formula	symmetry	functional	remark	ΔE$_{mix}$ vs. Fm$\bar{3}$m ZnO$_2$ and Fm$\bar{3}$m ZnSe$_2$ [meV per atom]
Zn$_4$Se$_5$O$_3$	#215	r2SCAN	doubtful: the cell and its end members may not have kept one structure	139.8